First-principles data

Cu4CaAs3 (P4/mmm) by r2SCAN -> Cu 3d PDOS per atom integrated over occupied states 9.7, occupied Cu 3d band centre relative to E_F -3.29 eV, As 4s PDOS per atom integrated over occupied states 1.7, occupied As 4s band centre relative to E_F -11.96 eV, As 4p PDOS per atom integrated over occupied states 4.2, occupied As 4p band centre relative to E_F -4.19 eV